First-principles data

DFT (PBE) predicts that Ir$_3$Ni$_3$Pd$_2$Si$_8$ [#8] (remark: doubtful: it includes the strain energy of another functional's geometry) has a mixing energy relative to PdNi$_3$Si$_4$ and PdIr$_3$Si$_4$ in the Pm structure of -8.867 meV per atom.